H-covered Si(001)-2×1, band of the rock of BH2 bonded to two Si (one mode per cell) at the reacting site after the step BH3(g) + H* → BH2* + H2(g) (at a surface Si atom), 2.4 nm² cell; PBEsol (remark: the product may have lower forms); harmonic vibrational frequency 515 1/cm
α-cristobalite SiO₂(101) surface with 4.9 single silanol groups per nm², band of the skeletal bend at N bonded to two C and Hf (mixed with the torsion of CH3 bonded to N; Hf-N stretch of N bonded to two C and Hf; one mode per cell) at the reacting site after the step O-Hf(C5H5)(NMe2)2* → O-HfH(C5H5)(NMe2)* + MeN=CH2 (earlier: HfCp(NMe2)3 binds at O-H and loses NMe2 as HNMe2), lateral cell size 1.6 nm²; PBEsol (remark: such values missed their lab check in r2SCAN+rVV10; the product may have lower forms); harmonic vibrational frequency 320 1/cm